Simulation summary

crystal & symmetry & case & method & remark & surface energy per unit area [J m⁻²] & measured \\
\hline
Sr2N & R-3m & (11-20) surface, 9.5 Å film & r²SCAN+D3(BJ) & doubtful: it includes the strain energy of another functional's geometry & 0.79 & - \\
CuAu-type LiBi (110) & - & 14.2 Å thick & LDA & doubtful: it includes the strain energy of another functional's geometry & 0.53 & - \\
CaBi$_2$ (001) & No. 63 & 4.5 Å thick & r²SCAN & - & 0.47 & - \\
K$_2$Au$_3$ (100) & No. 71 & 7.3 Å thick & GGA-PBEsol & - & 0.50 & - \\
chromium tantalate (CrTaO$_4$) & No. 109 & (110) facet, 9.3 Å thick & MACE-MPA-0 (machine-learned potential) & - & 1.25 & - \\
CaSc$_2$ZrO$_6$ (010) & No. 14 & 10.3 Å thick & PET-OMat-S (machine-learned potential) & - & 0.44 & - \\
rock-salt SiC & Fm-3m & (001) surface, 8.1 Å film & non-SCC DFTB (tight binding) & - & 0.88 & SiC (phase not stated): mean surface energy 2.8 J/m² (ceramic) \\
tungsten mononitride (WN) & No. 186 & (11-20) facet, 8.7 Å thick & PET-MAD-S 1.6 (machine-learned potential) & - & 1.48 & - \\
W$_3$Ag (111) & No. 221 & 6.9 Å thick & EAM (force field) & - & 1.85 & - \\
tetragonal zirconium trialuminide (100) & - & 10.0 Å thick & r²SCAN & doubtful: it includes the strain energy of another functional's geometry & 1.81 & - \\
face-centered cubic gold (001) & - & 8.3 Å thick & r²SCAN & doubtful: it includes the strain energy of another functional's geometry & 1.06 & Au (Fm-3m): mean surface energy 1.41 J/m² (near melting point) \\
antifluorite potassium telluride (111) & - & 19.0 Å thick & GGA-PBE & - & 0.14 & - \\
SrCaSbI (110) & No. 123 & 6.6 Å thick & PET-MAD-S 1.6+D3(BJ) (machine-learned potential) & - & 0.35 & - \\
Cd$_5$S$_2$Se$_2$Te (100) & No. 119 & 6.5 Å thick & SevenNet-0 (machine-learned potential) & - & 0.28 & - \\
ZB gallium arsenide (110) & - & 8.0 Å thick & PET-OMAD-S+D3(BJ) (machine-learned potential) & - & 0.93 & surface energy 0.86 J/m² (zinc-blende, (110) face) \\
GaAl$_2$N$_3$ (010) & No. 44 & 4.7 Å thick & PBE+D3(BJ) & - & 2.75 & - \\